{"compound": "H-terminated Si(100)-(2×1), one H per dimer atom", "system": "etch step (*Si)SiCl3 + Cl(g) → *Si• + SiCl4(g) (Cl• breaking the last Si-Si back bond; once the site has reacted with 2 HCl), 1.18 nm² cell", "method": "RPBE//r²SCAN+rVV10", "remark": "not checked against measurements; its electronic state is in doubt", "desorption energy of the gaseous product [eV]": -0.27}
{"compound": "bare W(110)", "system": "reaction RuCp2 → C10H9Ru* + H* (by C-H scission; RuCp2 = bis(cyclopentadienyl)ruthenium), 1.13 nm² cell, gas at 10 Pa", "method": "transition-state theory on rev-vdW-DF2//r²SCAN+rVV10", "remark": "this method missed its lab check on sticking probabilities; crowded by its periodic images; the adsorbed molecule has a nearly broken bond; with estimated vibrations", "Arrhenius activation energy of the reaction from the adsorbed state (250 °C) [eV]": 0.07, "log10 of the rate constant of the reaction from the adsorbed state in s⁻¹ (250 °C)": 12.4}
{"compound": "H-occupied O vacancy in amorphous Ga-Zn oxide with Ga:Zn = 1:1", "system": "charge -1, with H bonded to Zn at 1.64 Å, Ga at 1.79 Å, and 2.63 Å from the nearest O", "method": "r2SCAN", "remark": "a learned potential made the glass; this method's wavenumbers just missed their lab check", "highest harmonic wavenumber of H [cm-1]": 1545, "Bader charge of H [e]": -0.44}
{"compound": "bare, unpassivated (110) InP", "system": "O atom (bonded to H and C) of intact adsorbed acetic acid, coverage 0.68 per nm²", "method": "PBEsol ΔSCF on r²SCAN+rVV10 geometries", "remark": "not checked against measurements; less sure, as electrons probably drifted into a level that the hole pulls down", "core-level O 1s binding-energy shift (relative to O bonded to H and C in gaseous AcOH) [eV]": -1.45}
{"compound": "gas-phase dissociative ionization e⁻ + BMe(OH2) → B(OH2) + CH3⁺ + 2 e⁻", "method": "CCSD(T)//ωB97X-D3(BJ)", "remark": "not checked against measurements", "thermochemical threshold energy at 0 K [eV]": 13.72}
{"compound": "lithium interstitial in amorphous Ta₃N₅", "system": "charge +1, mean over cells", "method": "RPA on r²SCAN's orbitals", "remark": "not checked against measurements; a learned potential made the glass; a lower path may be missing; from 1 of 2 cells", "change from r2SCAN in the barrier to migrate 10 Å from its lowest site [eV]": -0.06}
{"compound": "Hf₀.₅Zr₀.₅O₂ (polar orthorhombic, Pca2_1) co-doped with Ga on 3.12% and Sc on 3.12% of cation sites, with charge-compensating vacancies on 1.56% of the O sublattice", "system": "stress-free, one quasi-random Hf15Zr15GaScO63 cell, uniform polarization reversal through the tetragonal structure", "method": "LDA", "remark": "the same calculation in r2SCAN+rVV10 missed its lab check; real films switch at far lower fields", "intrinsic coercive field from the path's steepest slope (forward) [MV/cm]": 9.9, "intrinsic coercive field from the path's steepest slope (backward) [MV/cm]": 6.6}
{"compound": "Ru adatom on pseudomorphic 2 ML Co/Cu(100)", "method": "PBEsol", "remark": "the same calculation in r2SCAN+rVV10 missed its lab check on metal adatoms; the added element's arrangement is assumed", "adsorption energy from the free atom (negative if bound) [eV]": -6.064}
{"compound": "H_i near the a-SiO₂/a-InGaZnO₄ interface", "system": "1.9 Å into the amorphous InGaZnO4 from interface 2, bonded to 1 O at charge +1, bonded to 1 O at charge -1", "method": "HSE06", "remark": "one site in one model", "net spin moment (charge state +1) [μB]": 0.00, "length of the H atom's shortest bond, to O (charge state +1) [Å]": 0.985, "intrinsic atomic orbital (IAO) charge of the H atom (charge state +1) [e]": 0.39}
{"compound": "non-crystalline In–Ga–Zn oxide with [In]:[Ga]:[Zn] = 1:4:1", "system": "In atom (neighbours O at 2.10, 2.10, 2.12, 2.14 and 2.17 Å; nearest metal Ga at 3.26 Å; 4.43 Å from the defect) at an O vacancy (charge +1; the missing O was bonded to 3 Ga and 1 Zn; nearest metals Ga at 1.7 Å, Ga at 2.0 Å, Ga at 2.4 Å, Zn at 2.6 Å and Ga at 3.6 Å)", "method": "LAK on r²SCAN geometries", "remark": "not checked against measurements; a learned potential made the glass; the isotropic part lacks core polarization; this form is never the stable one in HSE06", "isotropic ¹¹⁵In hyperfine coupling [MHz]": 79.0, "principal ¹¹⁵In hyperfine value (smallest in size) [MHz]": 77.0, "principal ¹¹⁵In hyperfine value (middle in size) [MHz]": 78.0, "principal ¹¹⁵In hyperfine value (largest in size) [MHz]": 83.0}
{"compound": "the gas-phase dissociation Ru(C6H6)(C4H6) → Ru(C6H6) + 1,3-C4H6", "system": "ligand: butadiene", "method": "r²SCAN-D4//ωB97X-D3(BJ)", "remark": "not checked against measurements", "bond dissociation energy at 0 K [eV]": 3.64}
{"compound": "O vacancy in amorphous In–Ga–Zn–O with a cation ratio In:Ga:Zn of 2:3:1", "system": "mean over sites, Fermi level at the conduction band minimum, against ½O2", "method": "HSE06", "remark": "a learned potential made the glass; not checked against measurements; some of its traps are shallow in r2SCAN, and may ionise in a larger cell", "formation energy (charge 0) [eV]": 3.46}
{"compound": "reaction Al(C2H5)2(Cp)* → Al(C2H5)(Cp)* + C2H5* on Al/Co-terminated CoAl(110)", "method": "RPBE//rev-vdW-DF2", "remark": "this method puts whole depositions too far uphill", "reaction energy (each species adsorbed separately) [eV]": -0.37}
{"compound": "amorphous Al2O3 on amorphous InGaZn4O7", "system": "model's only O atom bonded to two Ga and two Zn in the amorphous InGaZn4O7 in a stack", "method": "PBEsol on HSE06 geometries", "remark": "atoms' shifts narrowly missed their lab check; one small model of the interface", "initial-state O 1s binding-energy shift (relative to the mean line inside the amorphous InGaZn4O7) [eV]": 0.45}
{"compound": "a-InGaO (In:Ga = 3:1)", "system": "O atom (bonded to 3 In and 1 Ga; 2.90 Å from the defect) at an O vacancy holding one H (charge +1; as H on metal; the missing O was bonded to 3 In and 1 Ga; nearest metals In at 2.1 Å, In at 2.4 Å, In at 2.5 Å, Ga at 3.2 Å and Ga at 3.4 Å)", "method": "r2SCAN", "remark": "such values missed their lab check; a learned potential made the glass; includes a lasting rearrangement of the glass", "quadrupole coupling C_Q of ¹⁷O [MHz]": -3.08, "field-gradient asymmetry η": 0.34}
{"compound": "amorphous Si₃N₄, surface groups: 4.3 NH₂/nm² + 4.3 NH/nm²", "system": "reaction N-H* + Hf(OiPr)4 → N-Hf(OiPr)3* + iPrOH (Hf(OiPr)4 = tetraisopropoxohafnium) at a full inhibitor layer of acetic acid (bound by AcOH + NH2* → C2H3O2* + NH3; 4.3 per nm²), less one molecule per cell,, 1.16 nm² cell, gas at 10 Pa", "method": "transition-state theory on optB88-vdW//r²SCAN+rVV10", "remark": "not checked against measurements; its edge-sharing tetrahedra may be unusually reactive; one patch of a glass that a learned potential made; the slab has a lower form; with estimated vibrations", "log10 of the reverse rate constant in s⁻¹ (250 °C)": 9.9, "log10 of the reaction probability per collision (250 °C)": -5.3}